| formula | space group | case | method | remark | result |
|---|---|---|---|---|---|
| bare (010) surface of NiSi (space group Pnma, b < a and b < c) | - | Cl atom (bonded to Si, and to Ni of the surface; one of 2 alike) of intact adsorbed SiH2Cl2, areal coverage of 0.89 per square nanometer | r2SCAN+rVV10 | the thin slab distorts; the surface is metastable, as it has a lower form; at best metastable, as a reacted form is lower | Cl-Si bond distance 2.29 Å; length of the Cl-Ni bond to the substrate 2.33 Å; vertical distance above the highest heavy atom of the adsorbate-free surface 2.3 Å |
| single Ir atom on a free-standing 1H-MoS₂ sheet one layer thick, with one S vacancy on its upper face, stretched 4% biaxially | - | at the highest point of the minimum-energy path through the sheet | r2SCAN+rVV10 | - | distortion energy of the sheet 3.22 eV |
| cell of 16 MgO formula units in the NaCl structure with 1 Be substituting for Mg | - | (111) thin film, +1% in-plane biaxial strain, Cm symmetry | DFT-PBEsol | not checked against measurements | strain energy relative to the unstrained cell 4.0 meV per formula unit; average biaxial stress (+ tensile, − compressive) 3.5 GPa |
| oxygen vacancy (V_O) close to the interface between amorphous Hf₀.₅Zr₀.₅O₂ and amorphous SiO₂ | - | 0.3 Å from interface 1 in a-Hf₀.₅Zr₀.₅O₂, coordinated by 1 Si and 1 Zr, E_F at the a-Hf₀.₅Zr₀.₅O₂ VBM, chemical potential referenced to O₂ molecules | DFT-HSE06 | one site in one model; a lower structure may be missing; not checked against measurements | formation energy for a defect charge of +2 -1.13 eV |
| the gas-phase ion-pair formation e⁻ + Ti(OiPr) → Ti⁺ + OiPr⁻ + e⁻ | - | - | ωB97M-V//ωB97X-D3(BJ) | not checked against measurements; unsure, as CCSD(T) disagrees; a ground state's spin is unsure | thermochemical threshold E_th(0 K) 8.75 eV |
| aqueous cleavage of the Ga-O bond of Ga(OH)2(H2O)-OSn(OH)3 (a cluster model of an oxide of In, Ga, Zn or Sn, such as IGZO or ITO) by water | - | +3 explicit H2O, pure H2O, hydrolysis | ωB97M-V/C-PCM//B3LYP-D4 | this method missed its lab check; includes the metal's uptake of water; the metal may hold too few waters; forms with a further bridge, which can be much lower, were left out | Gibbs free energy of the reactant complex relative to the separated reactants at 25 °C -49.6 kJ mol⁻¹; Gibbs free energy of activation for Ga–O bond cleavage at 25 °C relative to the separated reactants -21.0 kJ mol⁻¹; ΔG of the product complex vs. separated reactants (25 °C) -39.8 kJ mol⁻¹ |
| clean Si(100)-p(2×2) with buckled dimers | - | one impact of a neutral 50 eV Ar atom, incident at 30° from the normal, on a line that passes 0.40 Å from Si 0.7 Å below the top and 1.33 Å from Si 1.4 Å below the top, slab at 0 K | r2SCAN molecular dynamics | one trajectory, not a mean | minimum over time of the distance from the projectile to the nearest Si atom 1.35 Å; maximum recoil energy of any Si target atom 34.21 eV |
| bare W(110) | - | ordered monolayer of the phosphonic acid C6H6F9O3P (R-PO(OH)2 → RPO3H* + ½ H2, R = 1H,1H,2H,2H-perfluorohexyl), 3.54 molecules per nm², 1 per cell | r2SCAN+rVV10 on rev-vdW-DF2 geometries | this kind of calculation missed its lab check; such changes were mostly too negative | ΔΦ -1.16 eV |
| amorphous InGaZnO_x (In/Ga/Zn molar ratio 1/3/6) | - | In atom (neighbours O at 2.08, 2.20, 2.21, 2.26, 2.27 and 2.27 Å; nearest metal Ga at 3.07 Å), defect-free, melt-quenched sample 2 | LAK ΔSCF on r2SCAN geometries | not checked against measurements; a learned potential made the glass | In 3d core-level shift (CLS) from the mean In binding energy in the pristine film -0.12 eV |
| the hcp Ru(0001) / 4 atomic planes of rock-salt TaC(001) / hcp Ru(0001) junction | - | listed from the bottom up, matched at 5:3:5 surface cells, strained by up to 2.5%, each crystal's close-packed rows turned from the last one's by 14° then 14° | DFT-r2SCAN | this method missed its lab check; an idealized interface; a lower structure may exist | thermodynamic work of adhesion, upper ruthenium on TaC 3.10 J/m² |
| ordered Hf₀.₅Zr₀.₅O₂ | Pc | Fe_Hf defect, polar orthorhombic phase, Hf and Zr in alternate (001) planes, charge -1, spin 5/2, about C1 symmetry, nucleus: Zr with 7 O at 2.02 to 2.29 Å, 3.59 Å from the atom with the most spin | PBEsol on HSE06 geometries | hardly checked against measurements for such a metal; the isotropic part is numerically unsure by about 3 MHz; the isotropic part lacks core polarization | isotropic component of the ⁹¹Zr hyperfine tensor -1.82 MHz |
| HfSi | Pnma | V_Hf defect | RPBE + defect scattering theory | not checked against measurements; only the initial slope, as a whole at.% may add far less; spin-orbit coupling would change it | isotropic average of the dilute-limit defect resistivity per at.% 87.4 μΩ cm per at.% |
| bare Si(100), with buckled dimers (p(2×2)) versus amorphous Si2N2O with 1.7 NH2, 3.4 OH and 3.4 NH per nm² | - | initial uptake of Si2H6 with no inhibitor, precursor partial pressure 10 Pa | transition-state theory on rev-vdW-DF2//r2SCAN+rVV10 (no better than guessing on published processes) | this method missed its lab check on sticking probabilities; first steps on ideal surfaces, not a film's selectivity; one patch of a glass that a learned potential made; the slab has a lower form; this approach missed its lab check on selectivity | Δlog₁₀(uptake rate) at 400 °C (bare Si minus Si₂N₂O) 8.4 |
| amorphous InGaZnO_x (In/Ga/Zn molar ratio 1/2/1) | - | Zn atom (bonded to 4 O; 3.28 Å from the defect) at an O vacancy holding one H (charge -1; as H on metal; the missing O was bonded to 2 In and 1 Ga; nearest metals Ga at 1.6 Å, In at 1.9 Å, In at 2.3 Å, In at 3.2 Å and Zn at 3.3 Å) | LAK on r2SCAN geometries | such values missed their lab check; a learned potential made the glass; metals trap two of the electrons, and in HSE06 such forms are almost never as stable as charge +1 | C_Q(⁶⁷Zn) -22.8 MHz |
| the gas-phase reaction Hf(MeCp)2(CH3)2 + B(OH)(OSiH3)2 → Hf(OB(OSiH3)2)(MeCp)(CH3)2 + MeCpH | - | second reactant: a molecular model of boron's hydroxyl; surface modeled: silica; MeCpH: 1-methylcyclopentadiene | transition-state theory with Eckart tunneling on PW6B95-D3(BJ)//ωB97X-D3(BJ) | not checked against measurements; part of the path wasn't followed, so the barrier may be higher | log₁₀ of the rate coefficient in cm³ molecule⁻¹ s⁻¹ at 100 °C in the high-pressure limit -27.9; log₁₀ of the rate coefficient in cm³ molecule⁻¹ s⁻¹ at 200 °C in the high-pressure limit -25.5; log₁₀ of the rate coefficient in cm³ molecule⁻¹ s⁻¹ at 300 °C in the high-pressure limit -23.9; log₁₀ of the rate coefficient in cm³ molecule⁻¹ s⁻¹ at 400 °C in the high-pressure limit -22.8 |
| gas-phase reaction Ga(NH2) → Ga + NH2 | - | - | CCSD(T)//PBE0-D3(BJ) | not checked against measurements | bond strength as the dissociation enthalpy at T = 298 K 357.8 kJ mol⁻¹ |
| polar orthorhombic (Pca21) Hf0.5Zr0.5O2 with Mg on 3.12% of the cation sites and compensating vacancies on 1.56% of the O sites | - | (001) film at +1% biaxial strain, one quasi-random Zr16Hf15MgO63 cell | DFT-r2SCAN | not checked against measurements | average clamped static dielectric constant 24.7; static dielectric constant perpendicular to the film plane at constant strain 26.1; average high-frequency dielectric constant ε_∞ 4.79; ε_aa(0) at fixed strain, a being the long axis 20.8; ε_22(0), electronic plus ionic, at fixed strain 27.0; ε_33^S (static, polar axis c) 26.1 |
| zinc-blende phase of GaN in which magnesium substitutes for 2.08% of the cations and oxygen for 2.08% of the anions | - | fully relaxed, single Ga₄₇MgN₄₇O SQS | DFT-PBEsol | not checked against measurements | energy relative to the wurtzite phase 13.2 meV per formula unit |
| amorphous Si₃N₄ with surface densities of 4.3 NH₂ and 4.3 NH per nm² | - | reaction N-H* + TiBr4 → N-TiBr3* + HBr, cell footprint 1.16 nm², gas pressure set to 10 Pa | transition-state theory on HSE06-D3(BJ)//r2SCAN+rVV10 | not checked against measurements; its edge-sharing tetrahedra may be unusually reactive; one patch of a glass that a learned potential made; the adsorbed by-product has given its proton to another atom; the slab has a lower form | Arrhenius activation energy for desorption of the gaseous product at 250 °C 0.68 eV; log10(k_des/s⁻¹) of the gaseous product at 250 °C 9.7 |
| dissociation of cyclo[CH(SiH)CHCHCHCH]* into cyclo[CH(Si)CHCHCHCH]* and H* on the Si-terminated (112) surface of tetragonal MoSi₂ | - | - | rev-vdW-DF2 | the surface itself rearranges; the barrier may be too low, as DFT didn't follow the whole path | r(Si···H) of the scissile bond in the transition structure 2.41 Å; absolute value of the transition-state imaginary frequency, frozen slab 220 cm^-1; net Bader charge on the adsorbate in the activated complex -1.65 e; zero-point energy correction to the forward activation energy -0.04 eV |
| one excess Na atom in hydrogenated a-Si with 10% H | - | q = +1, mean over supercells | PBEsol on r2SCAN geometries | not checked against measurements; a learned potential made the glass; a saddle is unconfirmed | diffusion barrier for 10 Å of travel starting at the global-minimum site 1.72 eV |
| TiO₂ (anatase, 16 f.u.) with 2 of the Ti sites occupied by Sc and 1 of the O sites vacant | - | most stable configuration found, fully relaxed, Pm symmetry, ideal anatase axes, a ≤ b | PBEsol on r2SCAN+rVV10 geometries | not checked against measurements | average oxygen Born charge along a -3.16 e; site-averaged b-axis Born effective charge of oxygen -2.95 e; mean cc component of the Born effective charge tensor of O -2.75 e |
| gas-phase reaction CoCl2(tmeda) + SiH4 → CoHCl(tmeda) + SiH3Cl | - | tmeda: tetramethylethylenediamine | r2SCAN-D4//PBE0-D3(BJ) | not checked against measurements; oxidative addition wasn't searched | one-step enthalpic barrier at 298 K, measured from the isolated reactants 95.3 kJ mol⁻¹ |
| monoclinic P21/c ZrO₂ doped with 6.25% Ce on the cation sites | - | +3% biaxial strain relative to the polar phase's (111) plane, lowest-energy orientation for this phase, one Zr₃₀Ce₂O₆₄ SQS cell | DFT (LDA) | not checked against measurements | minimum pseudocubic lattice parameter 4.975 Å; second-longest pseudocubic lattice parameter 5.119 Å; pseudocubic long-axis length 5.343 Å |